compound & case & theory & remark & result \\
\hline
interstitial O at the Σ5 (210)[001] symmetric tilt grain boundary in fluorite NiSi2 & one solute atom per 1.30 nm² & RPBE & not checked against measurements; the cut leaves faces that lie above the crystal's plain ones & change in ideal work of separation per segregant atom, Rice-Wang thermodynamic model, segregant at its most favourable site on either fracture surface (negative if embrittling) -1.07 eV \\
W segregated to the coincidence interface between Ru(0001) and N-terminated wurtzite AlN(000$\bar{1}$) & area per solute 0.76 nm², supercell with 4:3 surface cells, rotation angle 30°, in-plane strains in AlN of 0.5% and 0.5% & RPBE & the same calculation in r2SCAN missed its lab check; an idealized interface, with no sites tried inside the AlN & change in ideal work of separation per segregant atom, Rice-Wang thermodynamic model, segregant on the Ru fracture surface (negative if embrittling) 0.03 eV \\
interstitial C at the metastable form of the Σ5 (310)[001] symmetric tilt grain boundary in θ-CuAl2 & one solute atom per 0.91 nm² & PBEsol & not checked against measurements; a lower structure may exist & ΔW$_{sep}$ per solute atom (Rice-Wang), as-cleaved solute site, negative for embrittlement -0.06 eV \\
interstitial boron at the (112)/[1$\bar{1}$0] symmetric tilt boundary in WSi$_2$ (C11b structure) & 1 solute atom per 0.82 nm² & RPBE & not checked against measurements & ΔW$_{sep}$ per solute atom (Rice-Wang), as-cleaved solute site, negative for embrittlement -0.03 eV \\
O segregant at the Ta-terminated Mo(110)/WC-type TaN(0001) coincidence interface & area per solute 1.05 nm², supercell with 15:14 surface cells, rotation angle 0.4°, in-plane strains in TaN of 1.4% and -0.7% & PBEsol & the same calculation in r2SCAN missed its lab check; an idealized interface, with no sites tried inside the TaN & Rice-Wang ΔW$_{sep}$ per solute, solute retained on the cleaved TaN surface (< 0 embrittling) -2.93 eV \\
Si substituting for Al at the RuAl(110)/Ti-terminated TiN(111) coincidence interface & area per solute 1.64 nm², supercell with 13:21 surface cells, rotation angle 11.3°, in-plane strains in TiN of 1.7% and -1.2% & RPBE & the same calculation in r2SCAN missed its lab check; an idealized interface, with no sites tried inside the TiN; the conductor would break within itself first & Rice-Wang ΔW$_{sep}$ per solute, solute retained on the cleaved RuAl surface (< 0 embrittling) 0.16 eV \\
Mg on the Ni site at the (110) twin boundary in MnP-type NiSi & 1 solute atom per 0.68 nm² & r2SCAN & not checked against measurements; the fracture surfaces are metastable & ΔW$_{sep}$ per solute atom (Rice-Wang), as-cleaved solute site, negative for embrittlement -2.10 eV; ΔW$_{sep}$ (solute at its as-cleaved surface site) -0.49 J m⁻²; ΔE$_{seg}$,surf vs substitutional site in bulk NiSi, as-cleaved solute position, negative if bound -2.97 eV \\
Ti substituting for Al at the Σ3 (112)[1-10] symmetric tilt grain boundary in CsCl-type IrAl & one solute atom per 0.88 nm² & RPBE & not checked against measurements & change in ideal work of separation per segregant atom, Rice-Wang thermodynamic model, segregant at its most favourable site on either fracture surface (negative if embrittling) -0.19 eV \\
Mo substituting for Ni at the Σ3 (112)[1-10] symmetric tilt grain boundary in CsCl-type NiAl & one solute atom per 0.80 nm² & RPBE & not checked against measurements & ΔW$_{sep}$ per solute atom (Rice-Wang), as-cleaved solute site, negative for embrittlement 0.65 eV \\
P-doped Σ7 (321)[$\bar{1}$11] symmetric tilt grain boundary in bcc Mo & 1 solute atom per 0.93 nm² & RPBE & only its sign in r2SCAN was checked against measurements & change in ideal work of separation per segregant atom, Rice-Wang thermodynamic model, segregant at its most favourable site on either fracture surface (negative if embrittling) -1.04 eV \\
As on the Si sublattice at the Σ5 (310)[001] symmetric tilt GB of CoSi$_2$ with the fluorite structure & 1 solute atom per 0.89 nm² & r2SCAN & not checked against measurements; the host has moments that may be an artifact; the fracture surfaces are metastable & change in ideal work of separation per segregant atom, Rice-Wang thermodynamic model, segregant at its most favourable site on either fracture surface (negative if embrittling) -1.20 eV; segregation-induced change in ideal work of fracture per unit area, solute at its most stable site on either fracture surface -0.22 J m⁻²; solute segregation energy to the free surface of CoSi$_2$, substitutional bulk reference, most favourable site on either fracture surface (negative favours segregation) -1.93 eV \\
O at the Σ11 (113)[1-10] symmetric tilt grain boundary in fcc Rh & one solute atom per 0.84 nm² & r2SCAN & only its sign was checked against measurements & change in ideal work of separation per segregant atom, Rice-Wang thermodynamic model, segregant at its most favourable site on either fracture surface (negative if embrittling) -2.71 eV; segregation-induced change in ideal work of fracture per unit area, solute at its most stable site on either fracture surface -0.52 J m⁻² \\
hcp Ru (11$\bar{2}$3)[1$\bar{1}$00] symmetric tilt grain boundary containing Cu & 1 solute atom per 0.83 nm² & r2SCAN & only its sign was checked against measurements; the host has moments that may be an artifact & ΔW$_{sep}$ per solute atom (Rice-Wang), as-cleaved solute site, negative for embrittlement -0.79 eV; ΔW$_{sep}$ (solute at its as-cleaved surface site) -0.15 J m⁻² \\
N interstitial at the (211) twin boundary of C11b-type MoSi$_2$ & 1 solute atom per 0.85 nm² & PBEsol & not checked against measurements & change in ideal work of separation per segregant atom, Rice-Wang thermodynamic model, segregant at its most favourable site on either fracture surface (negative if embrittling) -1.64 eV \\
Te at the fcc Ag Σ9 (221)[1$\bar{1}$0] symmetric tilt GB & 1 solute atom per 0.76 nm² & RPBE & only its sign in r2SCAN was checked against measurements & change in ideal work of separation per segregant atom, Rice-Wang thermodynamic model, segregant at its most favourable site on either fracture surface (negative if embrittling) -0.99 eV \\
Rh(111)/Si-terminated 3C-SiC(111) coincidence interface containing Co & area per solute 0.75 nm², supercell with 4:3 surface cells, rotation angle 30°, in-plane strains in SiC of 0.7% and 0.7% & RPBE & the same calculation in r2SCAN missed its lab check; an idealized interface, with no sites tried inside the SiC; the conductor would break within itself first; includes a transfer of charge that parted faces wouldn't have & Rice-Wang ΔW$_{sep}$ per solute, solute retained on the cleaved SiC surface (< 0 embrittling) 0.08 eV \\
Cu at the coincidence interface of Ir(111) with Ti-terminated TiN(111) & one solute atom per 1.02 nm², matched at 16:13 surface cells, rotated by 13.9°, TiN strained by 0.8% and 0.8% & r2SCAN & this method missed its lab check; an idealized interface, with no sites tried inside the TiN; the conductor would break within itself first & change in ideal work of separation per segregant atom, Rice-Wang thermodynamic model, segregant on the Ir fracture surface (negative if embrittling) -0.17 eV; W$_{sep}$(segregated) − W$_{sep}$(clean), solute on the Ir free surface -0.03 J m⁻² \\
B solute atom at the Σ3 (112) symmetric tilt grain boundary about [1$\bar{1}$0] in fcc Ir & 1 solute atom per 0.72 nm² & RPBE & only its sign in r2SCAN was checked against measurements & change in ideal work of separation per segregant atom, Rice-Wang thermodynamic model, segregant at its most favourable site on either fracture surface (negative if embrittling) -0.33 eV \\
interstitial carbon at the coincidence boundary between NiAl(110) and the O-terminated (0001) surface of α-quartz SiO$_2$ & area per solute 1.74 nm², supercell with 15:8 surface cells, rotation angle 30°, in-plane strains in SiO$_2$ of 2.9% and 0.8% & RPBE & the same calculation in r2SCAN missed its lab check; an idealized interface, with no sites tried inside the SiO2; the partner has distorted; the conductor would break within itself first; the fracture surfaces are metastable; the bare oxygen-rich face may have a lower form & Rice-Wang ΔW$_{sep}$ per solute, solute retained on the cleaved NiAl surface (< 0 embrittling) -0.30 eV \\
P substituting for Si at the (113) twin boundary in C54 TiSi2 & one solute atom per 0.72 nm², with a the shortest axis and c the longest & PBEsol & not checked against measurements; the fracture surfaces are metastable & ΔW$_{sep}$ per solute atom (Rice-Wang), as-cleaved solute site, negative for embrittlement -0.36 eV \\
Al at the coincidence interface of Mo(110) with TiN(001) & one solute atom per 0.84 nm², matched at 12:10 surface cells, rotated by 26.2°, TiN strained by -1.9% and -4.1% & r2SCAN & this method missed its lab check; an idealized interface, with no sites tried inside the TiN; the fracture surfaces are metastable & Rice-Wang ΔW$_{sep}$ per solute, solute retained on the cleaved TiN surface (< 0 embrittling) 1.91 eV; change in interfacial work of separation ΔW$_{sep}$ per area, solute on the TiN side after fracture 0.36 J m⁻² \\
O at the coincidence interface of Cu(111) with Ta-terminated WC-type TaN(0001) & one solute atom per 0.66 nm², matched at 4:3 surface cells, rotated by 30°, TaN strained by -0.6% and -0.6% & r2SCAN & this method missed its lab check; an idealized interface, with no sites tried inside the TaN; the host has moments that may be an artifact; the conductor would break within itself first & change in ideal work of separation per segregant atom, Rice-Wang thermodynamic model, segregant on the Cu fracture surface (negative if embrittling) 0.92 eV; W$_{sep}$(segregated) − W$_{sep}$(clean), solute on the Cu free surface 0.22 J m⁻² \\
S at the coincidence interface of Mo(110) with bcc Ta(110) & one solute atom per 0.63 nm², matched at 9:8 surface cells, rotated by 19.5°, Ta strained by 1.1% and 1.1% & RPBE & the same calculation in r2SCAN missed its lab check; an idealized interface, with no sites tried inside the Ta; an atom of the conductor has entered the other material & change in ideal work of separation per segregant atom, Rice-Wang thermodynamic model, segregant on the Ta fracture surface (negative if embrittling) -3.64 eV \\
B at the Σ3 (111)[1-10] symmetric tilt grain boundary in bcc W & one solute atom per 0.70 nm² & r2SCAN & only its sign was checked against measurements & change in ideal work of separation per segregant atom, Rice-Wang thermodynamic model, segregant at its most favourable site on either fracture surface (negative if embrittling) 1.15 eV; segregation-induced change in ideal work of fracture per unit area, solute at its most stable site on either fracture surface 0.26 J m⁻² \\